Computed values

When a C atom (in CH3O3S; bonded to 3 H and S) of reacted MeSO3H (split into CH3O3S (on Si) and H (on O)) on dried amorphous SiO2, with strained, exposed Si and 1.4 free OH per nm² (coverage 0.69 per nm²) is calculated with r2SCAN on r2SCAN+rVV10 geometries (remark: one small patch, and a learned potential made the glass; the surface is metastable, as it has a lower form; other products may be lower), the Bader effective charge of carbon in the ground state is -0.17 e, the net Bader charge of the core-ionized carbon atom, core-hole charge included is -1.19 e and the number of electrons gained by the adsorbate on core-hole formation from Bader analysis, which overestimates the charge transfer is 0.07.
When a C atom (bonded to 3 H and In; one of 3 alike) of intact adsorbed InMe3 on Ru(0001) slab with an ordered (2×2) overlayer of O adatoms in threefold hcp positions (¼ monolayer) (adsorbed at a surface density of 0.99 × 10¹⁴ per cm²) is calculated with r2SCAN on r2SCAN+rVV10 geometries (remark: at best metastable, as a reacted form is lower), the Bader effective charge of carbon in the ground state is -0.37 e, the net Bader charge of the core-ionized carbon atom, core-hole charge included is -1.19 e and the number of electrons gained by the adsorbate on core-hole formation from Bader analysis, which overestimates the charge transfer is 0.46.
We ran r2SCAN on r2SCAN+rVV10 geometries on a C atom (in C4F6, which has no bond to the surface; bonded to F and 2 C; one of 2 alike) of reacted octafluorocyclobutane (split into C4F6 (with no bond to the surface) and 2 × F (on Si)) on bare Si(100), with buckled dimers (p(2×2)) (coverage 0.85 per nm²) (remark: other products may be lower; less sure, as electrons probably drifted into a level that the hole pulls down) and found that its net Bader charge of the core-ionized carbon atom, core-hole charge included is -0.32 e and its number of electrons gained by the adsorbate on core-hole formation from Bader analysis, which overestimates the charge transfer is 0.11.
When a C atom (bonded to 4 F) of intact adsorbed CF4 on bare (1̄11) surface of monoclinic HfO₂ (adsorbed at a surface density of 0.76 × 10¹⁴ per cm²) is calculated with r2SCAN on r2SCAN+rVV10 geometries (remark: less sure, as electrons probably drifted into a level that the hole pulls down), the net Bader charge of the core-ionized carbon atom, core-hole charge included is 1.54 e and the number of electrons gained by the adsorbate on core-hole formation from Bader analysis, which overestimates the charge transfer is 0.11.
When a N_{O}-C_{Al} pair in alpha-Al₂O₃ (charge 0, atom: C with 1 N at 1.29 Å and 2 O at 1.36 to 1.37 Å, part of the defect) is calculated with r²SCAN, the ground-state partial charge on carbon from Bader analysis is 1.98 e.
We ran r2SCAN on r2SCAN+rVV10 geometries on a C atom (bonded to 3 H and N; one of 8 alike) of intact adsorbed Hf(NMe2)4 on OH-terminated amorphous InGaZnO₄ (6.9 OH nm⁻²) (adsorbed at a surface density of 0.86 × 10¹⁴ per cm²) (remark: one small patch, and a learned potential made the glass; the surface is metastable, as it has a lower form) and found that its Bader effective charge of carbon in the ground state is 0.40 e, its net Bader charge of the core-ionized carbon atom, core-hole charge included is -0.75 e, its number of electrons gained by the adsorbate on core-hole formation from Bader analysis, which overestimates the charge transfer is 0.14 and its range (max − min) of C 1s shifts over like atoms in the initial-state approximation is 0.65 eV.
We ran r2SCAN on r2SCAN+rVV10 geometries on a C atom (bonded to H and 2 C, and to 3 Mo of the surface; one of 2 alike) of intact adsorbed RuCp2 on bare Mo(110) slab (adsorbed at a surface density of 0.89 × 10¹⁴ per cm²) (remark: partly dissociated, with a bond stretched by over 18%) and found that its Bader effective charge of carbon in the ground state is -0.39 e, its net Bader charge of the core-ionized carbon atom, core-hole charge included is -1.19 e and its number of electrons gained by the adsorbate on core-hole formation from Bader analysis, which overestimates the charge transfer is 0.79.
We ran r2SCAN on r2SCAN+rVV10 geometries on a C atom (bonded to 2 H, C and S) of intact adsorbed EtSH on Ir(111) slab with a p(2×2) array of O adatoms in threefold fcc positions (¼ monolayer) (adsorbed at a surface density of 0.98 × 10¹⁴ per cm²) and found that its Bader effective charge of carbon in the ground state is -0.10 e, its net Bader charge of the core-ionized carbon atom, core-hole charge included is -1.10 e and its number of electrons gained by the adsorbate on core-hole formation from Bader analysis, which overestimates the charge transfer is 0.50.
When a C atom (bonded to 3 H and Ga) of intact adsorbed GaMe3 on clean RuAl(110) surface (adsorbed at a surface density of 1.00 × 10¹⁴ per cm²) is calculated with r2SCAN on r2SCAN+rVV10 geometries (remark: at best metastable, as a reacted form is lower), the Bader effective charge of carbon in the ground state is -0.43 e, the net Bader charge of the core-ionized carbon atom, core-hole charge included is -1.23 e and the number of electrons gained by the adsorbate on core-hole formation from Bader analysis, which overestimates the charge transfer is 0.54.